First-principles data

PET-OMAD-S (machine-learned potential) gives HgAgRbTe2 (C2/m) a formation energy from the elements of -0.41 eV atom⁻¹.